Simulation summary

| Formula | Case | Theory | Remark | log10(k/s⁻¹) from the adsorbed state at 400 °C |
|---|---|---|---|---|
| amorphous SiO2 with 4.1 OH/nm² | reaction [C7H17NO2Si]H* + MoCl5 → [C7H17NO2Si]MoCl4* + HCl at a full inhibitor layer of (3-aminopropyl)triethoxysilane (bound by APTES + H* → SiC7H18NO2* + C2H6O; 1.4 per nm²), less one molecule per cell,, 1.45 nm² cell, gas at 10 Pa | transition-state theory on HSE06-D3(BJ)//r²SCAN+rVV10 | not checked against measurements; an unconfirmed saddle; one patch of a glass that a learned potential made; the slab has a lower form; with estimated vibrations | 1.5 |